Calculated properties

When WSBr4 in P-1, no. 2 (at 1 GPa) is calculated with rev-vdW-DF2, the conduction-band effective mass is 2.22 m₀.

We ran HSE06 on chalcopyrite CuAlSe2 in I-42d (-0.5% uniaxial strain along [001]) and found that its conduction-band effective mass is 0.16 m₀.

We ran r2SCAN+D3(BJ) on C4S6 in P21/c, no. 14 (remark: doubtful) and found that its conduction-band effective mass is 1.57 m₀.

We ran LDA on C4H5N3O2 in P1, no. 1 (+2% uniaxial strain along [010], other dimensions held) (remark: doubtful) and found that its conduction-band effective mass is 2.95 m₀.

We ran HSE06+D3 on H8TiAs2F6 in P-3m1, no. 164 (remark: doubtful) and found that its conduction-band effective mass is 4.72 m₀.

When CuGaSnSe4 in I-4, no. 82 is calculated with PBEsol, the conduction-band effective mass is 0.06 m₀.

When Bi6O8Se in R-3 is calculated with HLE16, the conduction-band effective mass is 0.59 m₀.

When Al2NbVO8 in Pmma, no. 51 (+1.2% biaxial strain in the (001) plane) is calculated with r2SCAN (remark: doubtful), the conduction-band effective mass is 4.12 m₀.

We ran HSE06 on FrRb2NbTe4 in I-42m, no. 121 and found that its conduction-band effective mass is 0.80 m₀.

We ran PBEsol on Pb4CaO5 in I4/m, no. 87 and found that its conduction-band effective mass is 0.17 m₀.

When Li3LaAs2 in P-3m1, no. 164 is calculated with HSE06, the conduction-band effective mass is 0.29 m₀.

We ran r2SCAN on Rb3NbO8 in I-42m, no. 121 and found that its conduction-band effective mass is 2.32 m₀.

When CCl3F3Si in C2/m, no. 12 (at 3 GPa) is calculated with LDA, the conduction-band effective mass is 1.58 m₀.

When ZnTe in P6422, no. 181 (-2.4% biaxial strain in the (11-20) plane) is calculated with WC, the conduction-band effective mass is 0.06 m₀. In experiments on unstrained ZnTe (F-43m), the electron mass is 0.116 m_e (magneto-optical).

When HgF2 in Pnma, no. 62 is calculated with r2SCAN, the conduction-band effective mass is 0.25 m₀.

When Al4Te2SeS in R3m, no. 160 is calculated with rVV10, the conduction-band effective mass is 0.42 m₀.